* tetragonal CuAlSnSe4(123) surface (I-4): r2SCAN (remark: may be polar) surface energy γ 0.52 J/m^2
* orthorhombic diholmium tritelluride(103) surface (Fddd): r2SCAN+rVV10 surface energy γ 0.54 J/m^2
* monoclinic Li3LaPt2(20-1) surface (C2/m): r2SCAN surface energy γ 0.67 J/m^2
* tetragonal Ti4Co4Ge7(110) surface (I4/mmm), NSP calculation: r2SCAN surface energy γ 1.71 J/m^2